DFT results

formula; symmetry; case; method; remark; result
brookite TiO2 with 2 Al for Ti and 2 Cl for O in 8 formula units; -; lowest-energy configuration found, zero stress; HSE06 on r²SCAN+rVV10 geometries; "the same calculation in r2SCAN+rVV10 missed its lab check; these methods wrongly put other TiO2 phases below rutile; the brookite cell's phonons weren't tested"; energy relative to the rutile phase -56.1 meV per formula unit
the aqueous cleavage of the Si-H bond of Si(SiH3)2(OH)-H (a cluster model of silicon) by HF2⁻; -; 3 further explicit waters, etchant at 1 mol/L, associative path; LC-ωPBE-D3(BJ)/SMD//B3LYP-D4; this method missed its lab check; "Gibbs energy of the reactant complex relative to the separated reactants (25 °C) 20.9 kJ/mol; Gibbs energy of the first transition state relative to the separated reactants (Si-F forms, 25 °C) 59.7 kJ/mol; Gibbs energy of the intermediate relative to the separated reactants (adduct, 25 °C) 37.7 kJ/mol; Gibbs energy of the second transition state relative to the separated reactants (Si-H breaks and H transfer, 25 °C) 56.6 kJ/mol; Gibbs energy of the product complex relative to the separated reactants (25 °C) -49.9 kJ/mol"
cubic AlOs; Pm-3m, #221; bound C–vacancy pair, with the vacancy on the Al site,, C coordinated by 4 Os and 1 Al, vacancy formation energy included, C from CH4 releasing H2, removed Al referenced to elemental Al; r²SCAN+rVV10 on rescaled r²SCAN geometries; not checked against measurements; "solution energy (without zero-point energy) 5.32 eV; solution energy (with zero-point energy from r2SCAN) 4.76 eV"
the gas-phase addition MoO2Cl2 + SiH2Cl2 → MoO(SiH2ClO)Cl3; -; -; ωB97X-D3(BJ); -; "activation entropy at 298 K and 1 bar (from separated reactants, singlet path) -179.8 J/(mol K); zero-point contribution to the activation enthalpy (from separated reactants, singlet path) 3.8 kJ/mol"
Si0.5Ge0.5(100)-(2×1), with one H on each dimer atom, then modified (added HF: 1.6 per nm²); -; recoil ejection of SiF2 from the surface, kick along the outward normal to the group SiF2 as a whole, which has 1 Si-Si and 1 Si-Ge bonds to the surface and whose Si lies 1.45 Å below the highest atom, 1.22 nm² cell at 0 K, one trajectory after a recoil of 4.909 eV; r²SCAN molecular dynamics; -; "kinetic energy of the SiF2 along the normal (at 14.8 fs) 4.02 eV; kinetic energy of the SiF2 along the normal (at 29.8 fs) 2.58 eV; kinetic energy of the SiF2 along the normal (at 52.3 fs) 1.01 eV; kinetic energy of the SiF2 along the normal (at 107.8 fs) 0.06 eV; kinetic energy of the SiF2 along the normal (at 236.8 fs) 0.09 eV; kinetic energy of the SiF2 along the normal (at 341.8 fs) 0.07 eV"
gaseous MoCp(allyl)(CO); -; name: (allyl)(carbonyl)(cyclopentadienyl)molybdenum; PBE0-D3(BJ)//ωB97X-D3(BJ); not checked against measurements; anion vertical detachment energy 1.59 eV
AlTa2C MAX phase; P6_3/mmc, #194; -; r2SCAN; not checked against measurements; "share of the projected density of states at the Fermi level (Ta s orbitals) 1 %; share of the projected density of states at the Fermi level (Ta p orbitals) 1 %; share of the projected density of states at the Fermi level (Ta d orbitals) 85 %; share of the projected density of states at the Fermi level (Al p orbitals) 6 %; share of the projected density of states at the Fermi level (Al d orbitals) 1 %; share of the projected density of states at the Fermi level (C p orbitals) 5 %"
gaseous tin tetrabromide (SnBr4); -; Sn atom (bonded to 4 Br), free gas-phase molecule; RPBE ΔSCF on r²SCAN+rVV10 geometries; -; core-level Sn 3d5/2 binding-energy shift (relative to Sn bonded to 4 C in gaseous SnMe4) 3.05 eV
interstitial H near the a-HfO2/a-In3GaZn2O8 interface; -; z = 6.2 Å into a-HfO2 (z = 0 at interface 2), nearest bonded atoms 1 O at q = +1 and 3 Hf at q = -1; TASK; "one site in one model; the H stays a proton, with its electrons on the stack's own atoms; a charge may be bound only by the small cell; the same calculation in HSE06 missed its lab check"; effective correlation energy U (charge 0) -4.17 eV
splitting of chemisorbed HCHO into adsorbed HCO and a hydrogen adatom on Si-terminated MoSi2(112) with the tetragonal structure; -; -; r²SCAN+rVV10//rev-vdW-DF2; not checked against measurements; reaction energy (each species adsorbed separately) 0.22 eV
gaseous Ir(EtCp)(CO); -; -; PBE0-D3(BJ)//ωB97X-D3(BJ); "the singlet is spin-contaminated, so the true gap may be twice this; strong spin-orbit coupling is left out"; energy of the singlet relative to the triplet 6.2 kJ/mol
bare Ir(111); -; RuO4 adsorbed, 1.02 nm² cell, gas at 10 Pa; transition-state theory on rev-vdW-DF2//r²SCAN+rVV10; "this method missed its lab check on desorption; a lower, reacted state exists"; log10 of the equilibrium fractional coverage by the intact molecule, ignoring reactions (250 °C) 0.0